First-principles data

When Rb3FeO3 (C2/m) is calculated with harmonic phonons in HSE06 (as a correction to r²SCAN's, with PBEsol+U's Born charges), the ω_max(Γ) (HSE06, no LO-TO splitting) is 641 cm⁻¹, the lowest HSE06 optical phonon frequency at Γ (negative if imaginary) is 41 cm⁻¹, the lowest phonon frequency at cell-doubling wavevectors (HSE06, negative if imaginary) is -9 cm⁻¹ and the highest HSE06 phonon frequency is 651 cm⁻¹.
We ran harmonic phonons in HSE06 (with PBEsol+U's Born charges) on K3V3O8 (P-3m1) and found that its ω_max(Γ) (HSE06, no LO-TO splitting) is 996 cm⁻¹, its HSE06 most negative phonon frequency (0 if no imaginary modes) is -28 cm⁻¹, its lowest HSE06 optical phonon frequency at Γ (negative if imaginary) is 47 cm⁻¹, its lowest phonon frequency at cell-doubling wavevectors (HSE06, negative if imaginary) is -28 cm⁻¹ and its highest HSE06 phonon frequency is 1033 cm⁻¹.
We ran harmonic phonons in HSE06 (as a correction to r²SCAN's) on Cu2MoO4 (Fddd) (remark: relaxed again into space group I4_1/amd) and found that its ω_max(Γ) (HSE06, no LO-TO splitting) is 980 cm⁻¹, its HSE06 most negative phonon frequency (0 if no imaginary modes) is -20 cm⁻¹, its lowest HSE06 optical phonon frequency at Γ (negative if imaginary) is 14 cm⁻¹, its lowest phonon frequency at cell-doubling wavevectors (HSE06, negative if imaginary) is -20 cm⁻¹ and its highest HSE06 phonon frequency is 981 cm⁻¹.
Experiment gives VO2 (low-temperature phase, P21/c) a highest zone-centre phonon of 710 cm⁻¹ (infrared-active, E perpendicular to a_m, infrared spectroscopy). We ran HSE06, harmonic on B-phase VO2 and found that its ω_max(Γ) (HSE06, no LO-TO splitting) is 967 cm⁻¹, its HSE06 most negative phonon frequency (0 if no imaginary modes) is -257 cm⁻¹, its lowest HSE06 optical phonon frequency at Γ (negative if imaginary) is -257 cm⁻¹, its lowest phonon frequency at cell-doubling wavevectors (HSE06, negative if imaginary) is -254 cm⁻¹ and its highest HSE06 phonon frequency is 1070 cm⁻¹.